* cubic NiSi2(111) deposited on cubic TiW(111) [bcc (111)]: r2SCAN+rVV10 interface separation energy 4.33 J m⁻², shortest distance across the interface 2.35 Å, work function of NiSi2 minus that of TiW 1.32 eV
* YCu5 contact to 6H-SiC(0001): r2SCAN with HSE06 band edges (remark: this method failed its lab check) Schottky barrier Φn 0.83 eV, Schottky barrier Φp 2.08 eV
* I4/mmm BaO2(001) on R-3 CaPtF6(11-20): r2SCAN+rVV10 interface separation energy 0.63 J m⁻², shortest distance across the interface 2.23 Å, interfacial dipole -1.50 eV
* Er3Si5 contact to Si(111), with interfacial Al: r2SCAN with HSE06 band edges (remark: this method failed its lab check; 4f levels left out) Schottky barrier Φn 0.72 eV, Schottky barrier Φp 0.40 eV